Si on Hf's site near the interface of monoclinic HfO2(001) on amorphous SiO2, 0.4 Å into the monoclinic HfO2 from interface 2, at a site bonded to 7 O
functional: HSE06
remark: one site in one model; involves a charge at which the stack's own anions bond to each other; this method missed its lab check
transition level above valence band of monoclinic HfO2 (+2/0): 1.29 eV
transition level below conduction band of monoclinic HfO2 (+2/0): 4.40 eV
transition level above valence band of amorphous SiO2 (+2/0): 1.90 eV
transition level below conduction band of amorphous SiO2 (+2/0): 5.57 eV